the reaction CH3NC(CH3)NC* → CH2NC(CH3)NC* + H* on Ru(10-15) was studied in rev-vdW-DF2 (remark: this method missed its lab check), where its transition-state energy relative to the adsorbed reactant equals 0.40 eV.
Substitutional C on the O site complexed with substitutional Ga on the Si site in low quartz (SiO2) (charge -1, spin 1, about C1 symmetry, nucleus: O with 2 Si at 1.61 to 1.62 Å, 3.1 Å from the atom with the most spin) was studied in PBEsol on HSE06 geometries, where its ¹⁷O Fermi contact term equals -2.70 MHz, its anisotropic ¹⁷O hyperfine coupling constant b (A∥ = a + 2b) equals -1.48 MHz, its eQV_zz/h at the ¹⁷O nucleus equals -5.27 MHz and its atomic spin population (Voronoi partitioning) equals 0.023 electrons.
N_O in a-InGaZnO4 (on O site, pre-defect bond distances to Ga/Zn/Zn = 1.83/1.93/1.96 Å) was studied in hybrid DFT (HSE06) (remark: a learned potential made the glass; not checked against measurements, and a related check on crystals missed; one site in one model; includes a lasting rearrangement of the glass), where its ε(+1/-1) − E_v equals 1.53 eV.
Within hybrid DFT (HSE06), substitutional Mn on the Hf site in baddeleyite-type HfO2 (total spin moment of 4 μB in the +1 charge state and 3 μB in the 0 charge state) (remark: the spin is unsure; the host itself traps this carrier about as well) is found to have an ε(+1/0) − E_v of 0.54 eV and an E_c − ε(+1/0) of 5.18 eV.